Q: What does PW91 give for tellurium (Te) (Pm3̄m, no. 221)?
A: The DOS within ~0.2 eV of E_F is 0.577 states/eV per atom and the average v_F is 15.53 10⁵ m/s.

Q: What does DFT (PBEsol) give for the (112̄0) surface plane of Sn₂GeSeTe₂ (P3m1, no. 156) (t_film = 4.3 Å)?
A: The specific surface energy is 0.27 J m-2.

Task: estimate the DFT (PBE) result for ordered Sr₀.₅Ca₀.₅ZrO₃ (I4̄2m, no. 121).
Answer: electron effective mass 0.90 m₀

Q: What does DFT-LDA give for Sc₃InGa₂N₆ (P3m1, no. 156)?
A: The harmonic mean of the directional hole effective masses is 0.640 m₀ and the alloy formation enthalpy from the P3m1 parent compounds ScInN₂ and ScGaN₂ is 21.52 meV/atom.

Task: estimate the optB88-vdW result for the (010) surface plane of Ge₅Si (Imm2, no. 44) (H-passivated thin film, t = 6.1 Å).
Answer: E_vac − E_CBM 3.63 eV

Q: What does PBE+D3(BJ) give for the (11-20) surface of wurtzite GaAs (P63mc) (12.0 Å film) (remark: doubtful: it includes the strain energy of another functional's geometry)?
A: The specific surface energy is 0.75 J m-2.
Measurements on GaAs (F-43m) find a surface energy of 0.76 J/m² ((110) face, fracture surface energy).

Task: estimate the PET-OMAD-S+D3(BJ) (machine-learned potential) result for the (0001) surface plane of β-tin nitride (t_film = 8.7 Å).
Answer: specific surface energy 1.95 J m-2

Q: What does optB88-vdW give for the (100) surface plane of tetragonal tungsten disilicide (I4/mmm, no. 139) (t_film = 6.5 Å)?
A: The DOS within ~0.2 eV of E_F is 0.711 states/eV per atom.

Q: What does r2SCAN+rVV10 give for the (101̄0) surface plane of TiNi₂Al₃ (P3̄m1, no. 164) (t_film = 4.8 Å)?
A: The DOS within ~0.2 eV of E_F is 0.835 states/eV per atom.

Q: What does RPBE give for a neutral Si vacancy defect (Vac_Si) (site 1 of 3) in GeSi₅ (I4̄m2, no. 119) (Ge-rich environment, 30 atoms per supercell) (remark: doubtful: it includes the strain energy of another functional's geometry)?
A: The defect formation enthalpy ΔH_f is 3.34 eV.

Task: estimate the r2SCAN meta-GGA result for ordered Mg₀.₅Cd₀.₅S (P4/mmm, no. 123).
Answer: electron effective mass 0.23 m₀

Q: What does DFT (PBEsol) give for a neutral Rh vacancy defect (Vac_Rh) in rhodium(III) oxide (Rh₂O₃) (R3̄c, no. 167) (supercell size: 40 atoms) (remark: doubtful: the moment doesn't fit the electron count, so bands are partly filled on this k-mesh)?
A: The calculated largest E_g near the Fermi energy is 0.290 eV and the calculated gap between the highest occupied and lowest unoccupied levels is 0.000 eV.
Experimentally, undoped Rh2O3 (I, R-3c) has a band gap of 1.4 eV.